r²SCAN gives the (100) surface of RhGa3 (space group P42/mnm) (ending in half a plane of Ga over 2 Ga and Rh) a surface energy γ of 1.14 J m-2.
r²SCAN predicts that the (10-10) surface plane of AgZnScF6 (space group P-31c) (outermost layer Zn (out of ZnSc), subsurface half a plane of F, half a plane of F, Sc (out of ZnSc) and Ag2F4) has a surface energy γ of 0.58 J m-2.
r²SCAN predicts that the (116) surface plane of CuAl2AsSe2 (space group I-4m2) (outermost layer CuAl2AsSe2, subsurface CuAl2AsSe2) has a surface energy γ of 0.60 J m-2.
r²SCAN predicts that the (010) surface of ZnBe2Te3 (space group Cc) (ending in ZnBeTe over Te) has a surface energy γ of 0.38 J m-2.
r²SCAN gives the (101) surface plane of Sc2Fe3Si5 (space group P4/mnc) (outermost layer ScSi, subsurface Si) a surface energy γ of 1.55 J m-2.
r²SCAN gives the (101) surface plane of Ag2CdGeS4 (space group I-42m) (outermost layer half a plane of Cd, subsurface S) a surface energy γ of 0.52 J m-2.
r²SCAN predicts that the (10-10) surface plane of Ti3Al (space group P63/mmc) (outermost layer TiAl, subsurface 2 Ti) has a surface energy γ of 2.17 J m-2.
r²SCAN gives the (110) surface plane of PrP3O9 (space group C2221) (outermost layer PrO, subsurface 2 O) a surface energy γ of 0.63 J m-2.
r²SCAN gives the (001) surface of NaAlH4 (space group I41/a) (ending in 2 H over NaAl) a surface energy γ of 0.20 J m-2.
r²SCAN predicts that the (001) surface plane of YPd2B2C (space group I4/mmm) (outermost layer half a plane of Pd, subsurface B) has a surface energy γ of 1.91 J m-2.
r²SCAN predicts that the (100) surface of Ba2Si (space group Pnma) (ending in Ba over Ba) has a surface energy γ of 0.57 J m-2.
r²SCAN+rVV10 gives the (10-1) surface of BiAsTe3 (space group P21/m) (ending in 2 Te over As) a surface energy γ of 0.21 J m-2.